β-silicon nitride, (H_{i}–Si_{N}) defect complex, 3-coordinate N site, mean N–Si bond length 1.74 Å, spin-only moments 1 μB (charge -1) and 0 μB (charge -2), charge -2 in a higher-lying local minimum
functional: r2SCAN
remark: one charge is never the lowest (negative U); the pair isn't bound at some charges; such barriers missed their lab check, and real ones can be far lower
electron capture barrier Eb (classical, CCD, initial charge state q = -1): 0.01 eV
electron capture barrier from Marcus theory (initial charge state -1): 0.01 eV
non-radiative hole-capture barrier by Marcus theory, starting from charge state -2: 1.80 eV

aluminum nitride, Na_{Al}, total spin moment of 3 μB in the +1 charge state and 2 μB in the 0 charge state
functional: DD-r2SCAN
remark: the spin is unsure; the carrier changes its orbital on the way; from an extrapolated curve; such barriers missed their lab check, and real ones can be far lower
classical hole capture barrier at charge 0 from the configuration coordinate diagram: 0.26 eV

hafnon (hafnium orthosilicate), La_{Hf}, total spin moment of 1 μB in the 0 charge state and 0 μB in the -1 charge state
functional: HSE06
remark: the carrier changes its orbital on the way; from an extrapolated curve; such barriers missed their lab check, and real ones can be far lower
classical hole capture barrier at charge -1 from the configuration coordinate diagram: 0.03 eV

wurtzite GaN [P63mc], Li on Ga's site next to S on N's site, net spin 2 μB at charge +1 and 1 μB at charge 0
functional: r2SCAN
remark: one charge would lose its carrier to a band; from an extrapolated curve; such barriers missed their lab check, and real ones can be far lower
classical hole capture barrier at charge 0 from the configuration coordinate diagram: 0.10 eV
non-radiative hole-capture barrier by Marcus theory, starting from charge state 0: 0.10 eV

HfO2 [Pca21], La on Hf's site, net spin 1 μB at charge 0 and 0 μB at charge -1
functional: HISS
remark: the same atoms are lower as another defect; from an extrapolated curve; such barriers missed their lab check, and real ones can be far lower
electron capture barrier Eb (classical, CCD, initial charge state q = 0): 1.90 eV

rutile titania, Mg_{Ti}, spin-polarized, total moment 0 μB at charge state 0 and 1 μB at charge state -1, not the lowest-energy structure but a metastable one at charge state -1
functional: DD-r2SCAN
remark: the same atoms are lower as another defect; one charge is never the lowest (negative U); depends on the cell's size; from an extrapolated curve; such barriers missed their lab check, and real ones can be far lower
electron capture barrier Eb (classical, CCD, initial charge state q = 0): 0.04 eV
electron capture barrier from Marcus theory (initial charge state 0): 0.05 eV

corundum (aluminium oxide), W_{Al}, total spin moment of 1 μB in the -2 charge state and 0 μB in the -3 charge state
functional: HISS
remark: one charge is never the lowest (negative U); one vibration describes it poorly; a lower state was found; such barriers missed their lab check, and real ones can be far lower
electron capture barrier Eb (classical, CCD, initial charge state q = -2): 0.11 eV
electron capture barrier from Marcus theory (initial charge state -2): 0.06 eV

cubic indium sesquioxide, N_{i}, total spin moment of 2 μB in the +1 charge state and 1 μB in the 0 charge state
functional: HSE06
remark: such barriers missed their lab check, and real ones can be far lower
electron capture barrier Eb (classical, CCD, initial charge state q = +1): 0.14 eV

hexagonal La2O3 [P-3m1], N on O's site, net spin 0 μB at charge +5 and 1 μB at charge +4
functional: DD-r2SCAN
remark: an unsure charge correction; the host also self-traps holes; such barriers missed their lab check, and real ones can be far lower
classical hole capture barrier at charge +4 from the configuration coordinate diagram: 0.01 eV
non-radiative hole-capture barrier by Marcus theory, starting from charge state +4: 0.01 eV

rutile germanium oxide, Hg_{Ge}, total spin moment of 1 μB in the -1 charge state and 0 μB in the -2 charge state
functional: r2SCAN
remark: from an extrapolated curve; such barriers missed their lab check, and real ones can be far lower
classical hole capture barrier at charge -2 from the configuration coordinate diagram: 0.32 eV

monoclinic gallia, Sb_{Ga}, Ga site with 6 O ligands, mean bond length 2.00 Å, net spin moment 1 μB when the charge is +1 and 0 μB when it is 0
functional: DD-r2SCAN
remark: one charge is never the lowest (negative U); the host also self-traps holes; such barriers missed their lab check, and real ones can be far lower
classical hole capture barrier at charge 0 from the configuration coordinate diagram: 1.83 eV
non-radiative hole-capture barrier by Marcus theory, starting from charge state 0: 1.56 eV

4H-silicon carbide, (C_{i}–C_{i}) defect complex, total spin moment of 0 μB in the +2 charge state and 1 μB in the +1 charge state
functional: DD-r2SCAN
remark: such barriers missed their lab check, and real ones can be far lower
classical hole capture barrier at charge +1 from the configuration coordinate diagram: 0.00 eV
non-radiative hole-capture barrier by Marcus theory, starting from charge state +1: 0.01 eV